Compound & Space group & Method & Result \\
\hline
GaSc$_{3}$O$_{6}$ & P2$_{1}$/m, #11 & r2SCAN+rVV10 & density 4.34 g/cm^3; formation energy with respect to competing phases 84 meV per atom; cohesive energy E$_{c}$ 6.67 eV atom⁻¹ \\
Au$_{3}$Ti & I4/mmm, #139 & DFT (r2SCAN) & density 15.57 g/cm^3; formation energy with respect to competing phases 60 meV per atom; cohesive energy E$_{c}$ 4.05 eV atom⁻¹; N(E$_{F}$) 0.34 per eV per atom \\
Ge2SiP4 & I-42m & LAK & density 3.35 g/cm^3; formation energy with respect to competing phases 48 meV per atom \\
Co$_{14}$Fe$_{6}$CsAs$_{6}$ & P-3m1, #164 & DFT (r2SCAN) & density 7.65 g/cm^3; formation energy with respect to competing phases 174 meV per atom; cohesive energy E$_{c}$ 4.20 eV atom⁻¹; N(E$_{F}$) 0.36 per eV per atom \\